{"compound": "Ba2CuMn(P2O7)2", "space_group": "P1", "method": "r²SCAN+U", "net magnetic moment μ [Bohr magnetons per atom]": 0.0}
{"compound": "RaCa2In6O12", "space_group": "P-6", "method": "r2SCAN", "energy above hull (E_hull) [meV per atom]": 0.0, "cohesive energy (E_coh) [eV per atom]": 4.79, "density ρ [g/cm³]": 7.06, "formation enthalpy with spin-orbit coupling [eV per atom]": -2.212}
{"compound": "KZrVF7", "space_group": "Pnna", "method": "r²SCAN+U", "magnitude of e²qQ/h at the Zr site [MHz]": 20.1, "highest nuclear quadrupole resonance frequency of zirconium [MHz]": 5.41, "principal EFG component Vzz at the V site [×10²¹ V/m²]": -1.51, "electric field gradient asymmetry η at the vanadium nucleus": 0.24, "magnitude of e²qQ/h at the V site [MHz]": 1.90, "highest nuclear quadrupole resonance frequency of vanadium [MHz]": 0.404}
{"compound": "TiV2B6", "space_group": "P6/mmm", "method": "r2SCAN", "enthalpy of formation [eV per atom]": -0.9}
{"compound": "YTiSb", "space_group": "P4/nmm", "method": "r2SCAN", "⟨q_Bader⟩(Y) [e]": 1.44, "⟨q_Bader⟩(Ti) [e]": 0.71, "⟨q_Bader⟩(Sb) [e]": -2.15}
{"compound": "C9H6BrNO", "space_group": "P21/c", "method": "r²SCAN+rVV10 shifted to the HSE06 gap", "refractive index in the long-wavelength limit": 1.88, "high-frequency dielectric constant ε∞": 3.54, "index of refraction n for 589 nm light": 1.96, "Δn (long-wavelength limit)": 0.613, "589 nm birefringence": 0.741, "Abbe number (νd)": 14}
{"compound": "KLaMgS3", "space_group": "Pnma", "method": "r²SCAN+rVV10", "magnitude of e²qQ/h at the La site [MHz]": 33.4, "highest nuclear quadrupole resonance frequency of lanthanum [MHz]": 6.85, "principal EFG component Vzz at the Mg site [×10²¹ V/m²]": 1.20, "electric field gradient asymmetry η at the magnesium nucleus": 0.14, "magnitude of e²qQ/h at the Mg site [MHz]": 5.76, "highest nuclear quadrupole resonance frequency of magnesium [MHz]": 1.72}
{"compound": "Mg3Ni2", "space_group": "R-3", "method": "r2SCAN", "ε2^inter(3 eV)": 14, "ε2^inter(5 eV)": 2.9}